First-principles data

Within LDA, the (100) tetragonal SrAu5Ga surface in No. 119 (3.6 Å thick layer) (remark: doubtful) is found to have a D(E) averaged from about 0.2 eV below to about 0.2 eV above EF of 0.308 states/eV per atom. Zr at the vanadium position (Zr(V)) in trigonal Ta2VMoC2 in No. 156 (1 out of 4) was studied in r²SCAN (remark: doubtful: the average over energy may be far from the value at the Fermi level itself, and can even change the other way), where its D(E) averaged from about 0.4 eV below to about 0.4 eV above EF equals 0.397 states/eV per atom. Within r²SCAN, the (11-20) rhombohedral LaPdCuGa surface in No. 160 (4.3 Å thick layer) is found to have a mean nearest-neighbour (NN) spacing of 2.615 Å, a distance between the top and bottom atomic planes of the slab of 2.177 Å and a minimum distance between any two atoms of 2.478 Å. Within HSE06, tetragonal AgCuGa2Se4 in No. 82 is found to have a density of 5.508 g cm⁻³, a mean nearest-neighbour (NN) spacing of 2.457 Å, an a-axis length of 5.822 Å, a unit-cell edge length c of 11.15 Å and an avg. distance from Se to its 4 NNs of 2.489 Å. Within r²SCAN+SOC, the (100) orthorhombic Pt2PdB surface in No. 63 (5.1 Å thick layer) is found to have a work function Φ of 5.1 eV. Within HISS, tetragonal Y6Pd4MgGa in No. 139 is found to have a computed band-gap energy of 0.0 eV. A neutral vacant Ta site (VTa) in trigonal Sr3Ta2TiO9 in No. 164 (30-atom supercell) was studied in PBEsol+U, where its D(E) averaged from about 0.4 eV below to about 0.4 eV above EF equals 0.421 states/eV per atom. BaSrCrNbO6 in F-43m was studied in r²SCAN-L (remark: not the ground state), where its formation energy from the elements equals -3.0 eV per atom. Within GGA-PBEsol, the (110) surface of Y2NiZn in Fm-3m (7.3 Å film) is found to have a work function Φ of 3.4 eV. Al at the Sn position (AlSn) in orthorhombic Ag2HgSnSe4 in No. 31 (1 out of 4) was studied in GGA-PBEsol, where its computed gap between the highest occupied and lowest unoccupied levels equals 0.000 eV. rhombohedral Fe4Se3S3 in No. 155 was studied in GGA-PBEsol, where its magnetic moment equals 0.2 μ_B/atom. monoclinic PtCoNiCu3 in No. 8 was studied in MACE-MPA-0 (machine-learned potential), where its formation energy from the elements equals 0.0 eV per atom. rhombohedral La2Co3Ir in No. 166 was studied in PBEsol+SOC, where its D(E) averaged from about 0.4 eV below to about 0.4 eV above EF equals 1.452 states/eV per atom. A neutral vacant Ca site (VCa) in hexagonal CaPtGa in No. 187 (36-atom supercell) was studied in GGA-PBEsol, where its D(E) averaged from about 0.4 eV below to about 0.4 eV above EF equals 0.566 states/eV per atom. Y2ScHf3Ir6 in Immm was studied in r²SCAN, where its bulk modulus B equals 179 GPa. A neutral vacant O site (VO) (next to 3 Sc and 1 Y) in monoclinic Y4Sc2O9 in No. 12 (30-atom supercell) was studied in r²SCAN, where its computed widest gap in the density of states around EF equals 2.720 eV and its computed gap between the highest occupied and lowest unoccupied levels equals 1.405 eV. Within GGA-PBEsol, a neutral Ta vacancy in TiTa2Nb6 in C2/m (36-atom cell) is found to have a D(E) averaged from about 0.4 eV below to about 0.4 eV above EF of 1.370 states/eV per atom. The (010) surface of Nb5Cr in Cmmm (13.4 Å film) was studied in HSE06, where its computed band-gap energy equals 0.0 eV. Sb at the Cd position (SbCd) (next to 4 Te) in orthorhombic Cd4STe3 in No. 25 (1 out of 16) was studied in HSE06 (remark: doubtful: it includes the strain energy of another functional's geometry), where its ΔE_sub equals 2.8 eV. Ba8Pd3P in R-3m was studied in r²SCAN, where its a-axis length equals 9.312 Å and its unit-cell edge length c equals 22.97 Å. The (100) surface of Mg2V3O8 in C2/m (14.6 Å film) was studied in r²SCAN, where its magnetic moment equals 0.2 μ_B/atom. Within PET-OMat-S (machine-learned potential), Cu at the Cd position (CuCd) (site 2 of 2) in monoclinic Ba2Cd2As3 in No. 12 (1 out of 12) is found to have a ΔE_sub of 0.7 eV. Within LAK, a neutral vacant Al site (VAl) in cubic Cr6AlP in No. 200 (32-atom supercell) is found to have a D(E) averaged from about 0.4 eV below to about 0.4 eV above EF of 0.653 states/eV per atom. the (010) monoclinic Mn2TiS4 surface in No. 8 (4.8 Å thick layer) was studied in HSE06 (remark: doubtful: it includes the strain energy of another functional's geometry), where its surface energy γ equals 0.6 J/m2.